Computed values

Task: estimate the r2SCAN+D3(BJ) result for HfZrTi2Se8 (space group C2/m).
Answer: heat of formation -1.42 eV per atom

Task: estimate the GGA-PBEsol result for Ta2Ni3 (space group P4/nmm).
Answer: heat of formation -0.31 eV per atom

Task: estimate the PET-MAD-S 1.6 (machine-learned potential) result for Nb6Cu7 (space group R-3m).
Answer: heat of formation 0.02 eV per atom

Q: What does HSE give for La5Y3Bi4As2Te2 (space group Cm, no. 8)?
A: The heat of formation is -1.50 eV per atom.

Q: What does GGA-PBEsol give for Na4Cd4AsP3 (space group P-43m)?
A: The heat of formation is -0.29 eV per atom.

Q: What does HSE give for K2HF (space group R-3m, no. 166)?
A: The heat of formation is -1.50 eV per atom.

Task: estimate the GGA-PBEsol result for ordered Ga0.6Al0.4As0.4Sb0.6 (space group I-4m2, no. 119).
Answer: heat of formation -0.19 eV per atom

Q: What does WC give for BaCu2O2 (space group I41/amd, no. 141) (remark: doubtful: it includes the strain energy of another functional's geometry)?
A: The heat of formation is -1.34 eV per atom.

Task: estimate the r²SCAN result for Ca3Pd2Au7 (space group C2/m, no. 12).
Answer: heat of formation -0.61 eV per atom

Task: estimate the WC result for Cs3Rb2CuBi2 (space group R-3m, no. 166) (remark: doubtful: it includes the strain energy of another functional's geometry).
Answer: heat of formation -0.31 eV per atom

Task: estimate the GGA-PBEsol result for Co6PdPtNi (space group Cm, no. 8).
Answer: heat of formation 0.01 eV per atom

Task: estimate the r2SCAN+D4 result for RbLiZnO2 (space group C2/m, no. 12).
Answer: heat of formation -1.71 eV per atom